Crystal  Case  Functional  Remark  Result
reaction MoO2(acac)2* → MoO2(acac)* + acac* on Mo(110) precovered with 9.1 H per nm²  1.75 nm² cell, acac: acetylacetonate  harmonic transition-state theory on r2SCAN+rVV10//rev-vdW-DF2  the same calculation in rev-vdW-DF2 missed its lab check on clean surfaces' barriers; the barrier may be too high, as the path starts above the reactants' lowest state; the path may rise further; only an estimate, as no saddle converged; may be too fast, as any rise to the separated fragments isn't counted  base-10 logarithm of the forward reaction rate constant in s⁻¹ at 200 °C -1.5; base-10 logarithm of the forward reaction rate constant in s⁻¹ at 300 °C 1.1; base-10 logarithm of the forward reaction rate constant in s⁻¹ at 400 °C 2.9; log10 of the probability of reaction per impinging gas molecule at 300 °C, provided the layer does not block it 0.0
O-transfer step from adsorbed RuO4 to the Ru(10-15) surface, RuO4* → RuO3* + O*  -  harmonic transition-state theory on RPBE//rev-vdW-DF2  it probably has a faster way to split  base-10 logarithm of the forward reaction rate constant in s⁻¹ at 200 °C 12.0; base-10 logarithm of the forward reaction rate constant in s⁻¹ at 300 °C 12.2; base-10 logarithm of the forward reaction rate constant in s⁻¹ at 400 °C 12.3; base-10 logarithm of the per-site reverse rate constant in s⁻¹ at 300 °C and unit coverages 2.4; log10 of the reactive uptake coefficient per gas-surface collision at T = 300 °C 0.0